Computed values

An O atom (bonded to 2 In and 1 Ga at 1.84 to 2.19 Å) in a-In-Ga-O (cation ratio In:Ga = 1:2) (pristine, quenched model 2) was studied in LAK on r2SCAN geometries (remark: such values missed their lab check; a learned potential made the glass), where its ¹⁷O quadrupolar coupling constant C_Q equals 4.66 MHz.
Within LAK on r2SCAN geometries, an O atom (bonded to 1 In, 1 Ga and 2 Zn at 1.90 to 2.21 Å) in amorphous In-Ga-Zn oxide (In:Ga:Zn = 2:2:1) (defect-free, quenched sample 6) (remark: such values missed their lab check; a learned potential made the glass) is found to have a ¹⁷O quadrupolar coupling constant C_Q of 2.68 MHz.
An O atom (bonded to 2 Ga and 1 Zn; 3.64 Å from the defect) at an O vacancy (charge +2; the missing O was bonded to 3 Ga and 1 Zn; nearest metals Ga at 1.9 Å, Zn at 2.4 Å, Ga at 2.4 Å, Ga at 2.5 Å and Ga at 3.2 Å) in amorphous Ga-Zn oxide (Ga:Zn = 5:1) was studied in LAK on r2SCAN geometries (remark: such values missed their lab check; a learned potential made the glass), where its ¹⁷O quadrupolar coupling constant C_Q equals 3.46 MHz.
An O atom (bonded to 2 Ga and 2 Zn; to 2 Ga and 1 Zn without the defect; 2.68 Å from the defect) at interstitial H (charge -1; as a hydroxyl; nearest metals Ga at 2.4 Å, Ga at 2.5 Å, Zn at 2.6 Å, Zn at 2.7 Å and In at 2.8 Å) in amorphous In-Ga-Zn oxide (In:Ga:Zn = 1:3:2) was studied in LAK on r2SCAN geometries (remark: such values missed their lab check; a learned potential made the glass; metals trap two of the electrons, and in HSE06 such forms are almost never as stable as charge +1), where its ¹⁷O quadrupolar coupling constant C_Q equals -2.87 MHz.
An O atom (bonded to 2 Ga and 1 Zn; 3.72 Å from the defect) (the lower in coupling of 2 such) at interstitial H (charge +1; as a hydroxyl; nearest metals Zn at 2.4 Å, Zn at 2.6 Å, Zn at 2.9 Å, In at 2.9 Å and In at 3.4 Å) in amorphous phase of In-Ga-Zn-O with 1:1:2 cation stoichiometry was studied in LAK on r2SCAN geometries (remark: such values missed their lab check; a learned potential made the glass), where its ¹⁷O quadrupolar coupling constant C_Q equals 3.83 MHz.
Within r²SCAN, an O atom (bonded to 3 In; 2.63 Å from the defect) at an O vacancy holding two H (charge +2; as one H on metal and a hydroxyl; the missing O was bonded to 2 In and 1 Ga; nearest metals Ga at 1.9 Å, In at 2.0 Å, In at 2.3 Å, Ga at 3.3 Å and Zn at 3.6 Å) in amorphous InGaZnO₄ quenched at 3 K/ps (remark: such values missed their lab check; a learned potential made the glass) is found to have a ¹⁷O quadrupolar coupling constant C_Q of 4.41 MHz and a quadrupolar asymmetry of 0.46.
An O atom (neighbours Zn at 1.92 Å (which has 3 O), Zn at 1.98 Å (4 O), In at 2.15 Å (6 O); 2.23 Å from the defect) at an O vacancy holding one H (charge -1; as H on metal; the missing O was bonded to 1 In and 3 Zn; nearest metals Zn at 1.5 Å, Zn at 1.7 Å, Zn at 1.8 Å, Zn at 2.6 Å and Zn at 2.9 Å) in a-In-Zn-O (cation ratio In:Zn = 1:3) was studied in r²SCAN (remark: such values missed their lab check; a learned potential made the glass; metals trap two of the electrons, and in HSE06 such forms are almost never as stable as charge +1), where its ¹⁷O quadrupolar coupling constant C_Q equals 4.61 MHz and its quadrupolar asymmetry equals 0.73.
Within HSE06 on r2SCAN geometries, an O atom (bonded to 2 In and 1 Zn; 3.57 Å from the defect) at interstitial H (charge -1; as H on metal; nearest metals Zn at 1.6 Å, In at 2.1 Å, Ga at 2.7 Å, Zn at 2.8 Å and In at 3.2 Å) in amorphous phase of In-Ga-Zn-O with 2:1:1 cation stoichiometry (remark: such values missed their lab check; a learned potential made the glass; usually not the lowest form at this charge) is found to have a ¹⁷O quadrupolar coupling constant C_Q of 2.69 MHz.